Simulation summary

Hg₂GeTe₄ in I-4, tetragonal by r2SCAN+rVV10 → elastic stiffness C16 2.1 GPa
Ti₂Au₃Zn₃ in R3m, rhombohedral by r2SCAN → Drude plasma energy ħΩ_p 3.29 eV, rms Fermi velocity ⟨v_F²⟩^(1/2) 4.69 ×10⁵ m/s, resistivity–mean free path product (ρλ) 22.0 ×10⁻¹⁶ Ω m², ħω_p,min 3.11 eV, Drude plasma energy (maximum over directions) 3.38 eV, product of bulk resistivity and mean free path (ρ0λ) along the optimal axis 20.9 ×10⁻¹⁶ Ω m²